| formula | symmetry | system | functional | remark | surface energy [J/m²] |
|---|---|---|---|---|---|
| NaYAsBr | R3m | (11-20) surface, 16.5 Å film | LDA | - | 0.80 |
| B2 CoFe | - | (110) face, slab thickness = 16.1 Å | PW91 | doubtful: it includes the strain energy of another functional's geometry | 2.25 |
| TaP | P-6m2 | (11-20) surface, 11.5 Å film | PBEsol | - | 2.86 |
| TiMoCo | Ima2 | (010) surface, 8.8 Å film | PBEsol | - | 2.91 |
| ordered Hf0.5Ti0.5N | P4/nmm | (100) face, slab thickness = 6.3 Å | PBEsol | doubtful: it includes the strain energy of another functional's geometry | 3.07 |
| InGaAl3As5 | R3m | (11-20) surface, 4.1 Å film | PW91 | doubtful: it includes the strain energy of another functional's geometry | 0.51 |
| WGeSi | I4mm | (100) face, slab thickness = 6.5 Å | PET-OMat-S (machine-learned potential) | - | 2.19 |
| ordered Cd0.5Zn0.5Te | R3m | (11-20) face, slab thickness = 4.5 Å | PET-MAD-S 1.6 (machine-learned potential) | - | 0.25 |
| Al3P2As | P3m1 | (11-20) face, slab thickness = 7.8 Å | PET-MAD-S 1.6 (machine-learned potential) | - | 0.92 |
| ordered RhSi0.5Ge0.5 | Pmc21 | (010) face, slab thickness = 19.3 Å | PBE | doubtful: it includes the strain energy of another functional's geometry | 2.11 |
| ilmenite-type NaNbO3 | R-3 | (10-11) surface, 8.9 Å film | PBE | - | 0.57 |
| HfZrO4 | Pmmn | (010) surface, 7.1 Å film | LDA | - | 1.41 |